With r²SCAN, we obtain for In4Sb2O9 in Pbam, orthorhombic a volume per atom of 15.3 A^3/atom.
Calculations on barium superoxide in P-1, triclinic with HSE yield a volume per atom of 17.3 A^3/atom.
Calculations on Tb3SnTe2 in C2/c, monoclinic with r²SCAN+rVV10 yield a volume per atom of 29.4 A^3/atom.
With GGA-PBEsol, we obtain for HoRuGa3 in Pm-3m, cubic a volume per atom of 16.8 A^3/atom.